{"formula": "L10 PdFe", "case": "magnetic configuration: parallel", "xc": "SCAN+rVV10", "mean atomic volume [Å³ per atom]": 13}
{"formula": "Hf2FePtSb2", "sg": "I-42d", "xc": "PBEsol", "mean atomic volume [Å³ per atom]": 20}
{"formula": "GaZnAg2Pd4", "sg": "P4/mmm, No. 123", "xc": "r2SCAN", "elastic stiffness coefficient c33 [GPa]": 175.1, "elastic stiffness coefficient c44 [GPa]": 73.85, "Poisson's ratio ν_H in the Hill approximation": 0.344, "polycrystalline longitudinal sound velocity [km s⁻¹]": 4.467, "polycrystalline shear wave velocity [km s⁻¹]": 2.179, "Debye temperature from elastic wave velocities [K]": 295.0}
{"formula": "AuTi4Hf2Sb", "sg": "Pm, No. 6", "xc": "AM05", "remark": "doubtful: it includes the strain energy of another functional's geometry", "formation energy per atom [eV/atom]": -0.4}
{"formula": "TlCuTe2", "sg": "I-42d, No. 122", "case": "+3.38% shear, axes [100] and [001]", "xc": "PBEsol", "density of electronic states g(E) within roughly 0.2 eV on either side of the Fermi level [states/eV per atom]": 0.138, "energy difference ΔE with respect to the unstrained lattice [meV atom⁻¹]": 2.554, "τ_shear [GPa]": 0.773}
{"formula": "TaB", "sg": "Fm-3m, No. 225", "xc": "HSE06", "calculated band-gap energy [eV]": 0.0, "experiment": "TaB (Cmcm): band gap = 0 eV (a metal, no gap)"}
{"formula": "Al2NiCuCo4", "sg": "Cmmm, No. 65", "xc": "PBEsol", "density of electronic states g(E) within roughly 0.2 eV on either side of the Fermi level [states/eV per atom]": 1.331, "spin polarization around the Fermi energy [%]": -67.18, "maximum local spin moment [Bohr magnetons]": 1.083, "magneto-crystalline anisotropy energy per atom (positive values indicate an easy axis) [meV atom⁻¹]": -0.035, "volumetric magnetocrystalline anisotropy K_mc (positive for easy axis, negative for easy plane) [MJ/m³]": -0.511, "local orbital moment on the most magnetic species [Bohr magnetons]": 0.066}
{"formula": "Pt2CoFe", "sg": "Pmmm, No. 47", "xc": "SevenNet-l3i5 (machine-learned potential)", "formation energy per atom [eV/atom]": -0.1}
{"formula": "HgCd4S4Te", "sg": "Imm2, No. 44", "xc": "PET-OMAD-S (machine-learned potential)", "mean atomic volume [Å³ per atom]": 27}
{"formula": "Sc2O3", "sg": "P6_3/mmc, No. 194", "case": "at the lattice parameters of Ga2O3", "xc": "LDA+U", "calculated band-gap energy [eV]": 3.1, "experiment": "unstrained Sc2O3 (Ia-3): band gap = 6.0 eV (approximate)"}
{"formula": "La4InSbSe2", "sg": "P2/m", "xc": "r2SCAN", "bulk elastic modulus [GPa]": 57}
{"formula": "HfCoF6", "sg": "R-3, No. 148", "xc": "PBEsol+SOC", "calculated band-gap energy [eV]": 0.0}